First-principles data

Co₂₁Ga₁.₅Hf₀.₅B₆ (#225), configurationally random alloy by DFT (r2SCAN) → formation enthalpy -0.14 eV per atom
SnS₁₋ₓSeₓ (x = 0.5) (#62), configurationally random alloy by hybrid DFT (HSE06) → calculated energy gap 1.12 eV
hexagonal La₂O₃ (#164), Ge–Ge defect pair (Ge_La–Ge_La) by hybrid DFT (HSE06) (remark: the host may rearrange around Ge_La–Ge_La(+3)) → association energy for Ge_La⁺ + Ge_La⁺ + h⁺ → (Ge_La-Ge_La)³⁺ (energy released on pairing) 0.24 eV
β-Si₃N₄, Ge–O defect pair (Ge_Si–O_N) by PBE0 → association energy for Ge_Si⁰ + O_N⁺ → (Ge_Si-O_N)⁺ (energy released on pairing) 0.06 eV
Hf3Ni4Bi4 (I-42m), Bi vacancy, site 4e at 0 0 0.27 by r²SCAN with HSE06 band edges (remark: further charges may be stable) → zero-phonon line (ZPL) for hole capture at q = 0 0.34 eV, reorganisation energy λ for hole capture by a centre of charge 0 0.11 eV, ⟨ħω⟩ (h⁺ capture, initial q = 0) 12 meV, lower bound on the electron–phonon coupling strength (Huang–Rhys S) for hole capture at defect charge 0 9.1, ΔEb (classical, nonradiative hole capture, q = 0) 0.11 eV, PL band maximum ħω_max for radiative capture of a VBM hole in charge state 0 0.22 eV
Sb2S6O21 (P-1), (012) surface, ending in O (out of SbSO) over SO (out of SO4), 2 O, Sb (out of SbO), half a plane of O, O (out of SbO), SO, S, 3 O (out of SO4), O, 3 O, O, S2O6, SbS (out of SbSO) and SbSO by r²SCAN+rVV10 → occupied surface-state energy relative to the VBM 0.51 eV, E_CBM − ESS (lowest unoccupied surface state) 0.46 eV, mean tensile surface stress (τ11 + τ22)/2 0.0 N/m
tetragonal Cu₄TiTe₄ (101) (#121), terminated by a half-occupied layer of Cu over Te, from the bulk band edges by DFT (r2SCAN) → E_vac − E_VBM 4.77 eV
alpha-quartz GeO₂, F–F defect pair (F_O–F_O) by hybrid DFT (HSE06) → metastable (2+/+) thermodynamic transition level above the valence band edge 3.75 eV, metastable (2+/+) thermodynamic transition level below the conduction band edge 1.71 eV, metastable (+/0) thermodynamic transition level above the valence band edge 2.53 eV, metastable (+/0) thermodynamic transition level below the conduction band edge 2.94 eV, metastable (-/2-) thermodynamic transition level above the valence band edge 4.96 eV, metastable (-/2-) thermodynamic transition level below the conduction band edge 0.51 eV
cubic Li₂AgSn (110) (#216), terminated by Li₂AgSn over Li₂AgSn by DFT (r2SCAN) → surface energy per unit area 0.76 J/m²
trigonal Fe₂Si (101̄0) (#164), terminated by FeSi over 2 Fe by DFT (r2SCAN) → work function 4.54 eV
orthorhombic ordered Sr₀.₅Ca₀.₅MnO₃ (110) (#26), terminated by O over a half-occupied layer of Mn and O, from the bulk band edges by r²SCAN+U → E_vac − E_VBM 6.08 eV
GaP, Ru migration by the interstitial mechanism, zinc-blende, charge 0, unpaired electrons: 2 by hybrid DFT (HSE06) → 3D migration barrier 0.91 eV
orthorhombic BaP₄Te₂ (#62), Ge on the P site (Ge_P), site 4c at 0.38 0.25 0.12 by r²SCAN+rVV10 with HSE06 band edges → (+/0) thermodynamic transition level above the valence band edge 0.22 eV, (+/0) thermodynamic transition level below the conduction band edge 1.48 eV, (0/-) thermodynamic transition level above the valence band edge 0.33 eV, (0/-) thermodynamic transition level below the conduction band edge 1.37 eV
cubic Na₂PtH₆ (#225), Pt self-interstitial (Ptᵢ), in equilibrium with the phases into which the crystal would decompose by r²SCAN with HSE06 band edges → formation energy E_f of the defect with charge -2 for a Fermi level at the top of the valence band 10.19 eV
monoclinic SbS₂ (001) (#12), terminated by Sb over S by r²SCAN+rVV10 → surface energy per unit area 0.26 J/m²
tetragonal MgGa₂SiN₄ (#121), Mg antisite on the Ga site (Mg_Ga) by r²SCAN with HSE06 band edges (remark: further charges may be stable) → emission FWHM at 300 K for electron capture in charge state 0 0.52 eV
BaSrBiFeO6 (F-43m) by r²SCAN+U → cell volume per atom 13.7 Å³/atom
rhombohedral Ba₆In₅N (101̄1) (#167), terminated by a half-occupied layer of N over In by DFT (r2SCAN) → mean tensile surface stress (τ11 + τ22)/2 0.0 N/m
alpha-NaFeO2-type SrHfN₂ (#166), Nb on the Hf site (Nb_Hf) by r²SCAN with HSE06 band edges → (+/0) thermodynamic transition level above the valence band edge 1.19 eV, (+/0) thermodynamic transition level below the conduction band edge 0.00 eV
Ca2Ni3 (Cmce), (001) surface, ending in half a plane of Ni over Ca by DFT (r2SCAN) → work function 2.82 eV
beta-GeS2 (P21/c), Ga on Ge's site, site 4e at 0.17 0.69 0.78 by r²SCAN+rVV10 with HSE06 band edges → emission FWHM at 300 K for electron capture in charge state 0 0.42 eV
tetragonal ordered In₀.₅Ga₀.₅As (#115), K hopping between interstitial positions, ordered zinc-blende, +1 charge state by hybrid DFT (HSE06) → 3D migration barrier 1.03 eV
orthorhombic Fe₃Al₂Si₄ (001) (#63), terminated by a half-occupied layer of Si over Si by DFT (r2SCAN) → work function 4.68 eV
bismuthinite (Bi2S3) (Pnma), Bi vacancy, site 4c at 0.01 0.25 0.17, in the growth that favours it most by r²SCAN+rVV10 with HSE06 band edges → formation energy E_f of the defect with charge +3 for a Fermi level at the top of the valence band -1.20 eV, formation energy E_f of the defect with charge +2 for a Fermi level at the top of the valence band -0.40 eV, formation energy E_f of the defect with charge +1 for a Fermi level at the top of the valence band 0.12 eV, formation energy E_f of the defect with charge 0 for a Fermi level at the top of the valence band 1.79 eV, formation energy E_f of the defect with charge -1 for a Fermi level at the top of the valence band 2.59 eV, formation energy E_f of the defect with charge -2 for a Fermi level at the top of the valence band 4.38 eV